Simulation summary

With r2SCAN, we obtain for NiPd4Pt in No. 12 a mean atomic volume of 14.5 Å³/atom.

Calculations on La2ScGaO6 in No. 14 with r2SCAN shifted to the HSE06 gap yield an absorption threshold for vertical transitions at α = 1 μm⁻¹ of 6.34 eV, a calculated absorption onset relative to the band gap of 0.19 eV, an absorption threshold for vertical transitions at α = 10 μm⁻¹ of 6.52 eV, a linear absorption coefficient (direct transitions, 589 nm) of 0.00 per μm and a limiting efficiency of a 0.5-micrometre-thick solar cell based on the direct absorption spectrum of 0.0 %.

With r2SCAN, we obtain for Hf2MoFe3 in R-3m a DOS at the Fermi level of 0.67 per eV per atom.

With r2SCAN, we obtain for Ba2Pd2Ga in No. 71 a reflection dip wavelength λ_dip of 430 nm and a dip reflectance of 39 %.